With SevenNet-0 (machine-learned potential), we obtain for a neutral missing O atom (next to 2 Ti) in ordered Hf₀.₅Ti₀.₅O₂ (Pmc2₁, orthorhombic) (24-atom simulation cell, with respect to the elemental phases) (remark: doubtful) a formation energy of 5.81 eV. Calculations on a neutral missing Cr atom in Cr1 Fe1 O3 (R3̄, rhombohedral) (40-atom simulation cell, with respect to the elemental phases) with r²SCAN (remark: doubtful) yield a formation energy of 6.81 eV. With PBE, we obtain for a neutral Mg vacancy (site 2 of 2) in Mg3Zn2O5 (R-3m) (40-atom cell, from the pure elements) (remark: doubtful: it includes the strain energy of another functional's geometry) a formation energy of 7.88 eV. Calculations on a neutral missing C atom (site 1 of 8) in ordered Sn₀.₁₂₅Si₀.₈₇₅C (Cm, monoclinic) (32-atom simulation cell, with respect to the elemental phases) with LAK (remark: doubtful: it includes the strain energy of another functional's geometry) yield a formation energy of 3.19 eV.